Computed values

| crystal | symmetry | system | functional | remark | me* [m_0] |
|---|---|---|---|---|---|
| MgSn3Cd2O6 | P4mm | at 3 GPa | r²SCAN+rVV10 | doubtful: the gap is so narrow that the bands may be inverted | 1.22 |
| trigonal Mg2ZnO3 | #164 | - | GGA-PBEsol | - | 0.33 |
| Sr2CaO3 | P-3m1 | - | revPBE+D3 | - | 0.52 |
| orthorhombic HfTi2Ni3Sn3 | #44 | uniaxial [001] strain of +1.6%, laterally clamped | GGA-PBE | doubtful | 0.71 |
| tetragonal ordered CsPbCl1.5I1.5 | #115 | - | r²SCAN+rVV10 | - | 0.41 |
| monoclinic ordered MgGe0.5Si0.5O3 | #9 | [010] axis strained uniaxially by +1.2% | GGA-PBE | - | 0.44 |
| MgCdO2 | P4/nmm | - | DFT-LDA | - | 0.22 |
| trigonal ordered In0.5Ga0.5N | #156 | - | revPBE | - | 0.06 |
| monoclinic YLaAl2O6 | #14 | lattice parameters set to YLuAl2O6 values | LAK | - | 0.59 |
| tetragonal ordered GeZr0.5Hf0.5O3 | #123 | - | mBJ | doubtful | 0.36 |
| trigonal Ga6AsN5 | #157 | (0001)-plane biaxial strain: +1.6% | GGA-PBE | - | 0.10 |
| calcite (CaCO3) | - | - | r²SCAN | - | 1.81 |
| Mo2SSe2Te | P3m1 | +1.5% biaxial strain in the (0001) plane, other dimensions held | DFT-LDA | - | 0.65 |
| tetragonal Y2O2Te | #139 | (001)-plane biaxial strain: -1% | r²SCAN | - | 1.78 |
| SnSi5C6 | Cm | -1.2% biaxial strain in the (001) plane | r²SCAN | - | 0.30 |
| monoclinic La2YLuO6 | #6 | - | r²SCAN | doubtful | 1.19 |
| monoclinic BiAl3O6 | #8 | - | GGA-PBEsol | doubtful | 0.95 |
| monoclinic ordered LiTa0.5Nb0.5O3 | #5 | (001)-plane biaxial strain: -3% | GGA-PBE | - | 1.34 |
| trigonal YScAlN3 | #156 | [1-100] axis strained uniaxially by -0.8% | GGA-PBE | doubtful | 0.29 |
| Rb2KAsF6 | Fm-3m | - | mBJ | doubtful | 2.09 |
| W2MoS6 | - | 2D slab, -0.5% equibiaxial in-plane strain | GFN1-xTB (tight binding) | - | 0.50 |
| monoclinic GaAl2N3 | #8 | - | GGA-PBEsol | - | 0.27 |
| WMoO6 | P4/n | +0.5% biaxial strain in the (001) plane | GGA-PBE | - | 0.24 |
| trigonal HfSnSSe3 | #156 | - | r²SCAN | - | 0.39 |